{"compound": "Ru2PdAl3", "space_group": "Cmmm", "method": "DFT (r2SCAN)", "interband ε2 (0.5 eV)": 23, "interband ε2 (0.75 eV)": 19, "interband ε2 (1 eV)": 18, "interband ε2 (1.25 eV)": 15, "interband ε2 (1.5 eV)": 14, "interband ε2 (2 eV)": 18}
{"compound": "RbLaSe4", "space_group": "P4/nbm", "method": "r2SCAN+rVV10", "electron mass (in the ab plane) [m_e]": 0.38, "electron mass (along c) [m_e]": 3.6}
{"compound": "YRhZn", "space_group": "P-62m", "method": "DFT (r2SCAN)", "permittivity at 633 nm (ε1)": -0.80, "permittivity at 633 nm (ε2)": 18}
{"compound": "Cs3ScPu2Se6", "space_group": "C2/m", "method": "r2SCAN+rVV10 shifted to the HSE06 gap", "calculated onset above band gap [eV]": 0.75, "onset of direct absorption at 10 per μm [eV]": 3.42, "direct absorption at 589 nm [per μm]": 0.00, "efficiency of an ideal solar cell 0.5 μm thick by direct absorption [%]": 6.0}
{"compound": "Na3AlTe3", "space_group": "P2_1/c", "method": "r2SCAN+rVV10 shifted to the HSE06 gap", "refractive index at 589 nm (along b)": 2.40, "refractive index at 589 nm (at 51° from a)": 2.43, "refractive index at 589 nm (at 22° from c)": 2.45}
{"compound": "Zr6AgAs2", "space_group": "P-62m", "method": "DFT (r2SCAN)", "formation energy [eV/atom]": -0.64}
{"compound": "CaGdCuSe2S", "space_group": "Cmcm", "method": "DFT (r2SCAN)", "nearest neighbours (Cu–S) [Å]": 2.38, "nearest neighbours (Cu–Se) [Å]": 2.45, "nearest neighbours (Gd–S) [Å]": 2.81, "nearest neighbours (Ca–S) [Å]": 2.90}
{"compound": "CuSBr", "space_group": "P-3m1", "method": "r2SCAN+rVV10", "electrons per atom (filled shells, Cu 3d)": 9.6, "band centre from the Fermi level (filled shells, Cu 3d) [eV]": -2.46, "electrons per atom (filled shells, S 3p)": 4.3, "electrons per atom (filled shells, Br 4p)": 5.4, "band centre from the Fermi level (filled shells, Br 4p) [eV]": -2.92}